Calculated properties

We ran MACE-MPA-0 (machine-learned potential) on La$_3$Cu$_2$Sn$_2$ (Immm) and found that its incompressibility is 48 GPa.

We ran rVV10 on HfNbSn$_2$S$_8$ (Pm) and found that its incompressibility is 36 GPa.

When Sn7Si5 (Cm) is calculated with r2SCAN meta-GGA, the incompressibility is 50 GPa.

We ran SevenNet-0 (machine-learned potential) on LaAlPb$_2$ (P$\bar{3}$m1) and found that its incompressibility is 41 GPa.

We ran PET-OMAD-S (machine-learned potential) on Zr$_3$Pt (Pm$\bar{3}$n) and found that its incompressibility is 129 GPa.

We ran MACE-MPA-0 (machine-learned potential) on Al$_2$Ga$_2$Se$_3$S$_2$ (Cm) and found that its incompressibility is 44 GPa.

When K$_2$MgSnS$_4$ (I$\bar{4}$2m) is calculated with MACE-MPA-0 (machine-learned potential), the incompressibility is 26 GPa.

We ran PET-OMat-S (machine-learned potential) on CaPtZn$_2$ (R3m) and found that its incompressibility is 59 GPa.

When Pd$_8$GaGe$_2$ (Immm) is calculated with PET-OMAD-S (machine-learned potential), the incompressibility is 167 GPa.

When Pt$_2$Cu$_{13}$ (P$\bar{1}$) is calculated with EAM (force field), the incompressibility is 137 GPa.

We ran MACE-MPA-0 (machine-learned potential) on Hf$_2$FeIr$_2$CuGa$_2$ (P$\bar{4}$m2) and found that its incompressibility is 172 GPa.

When Pt$_5$Ge (C2/m) is calculated with PET-MAD-S 1.6 (machine-learned potential), the incompressibility is 207 GPa.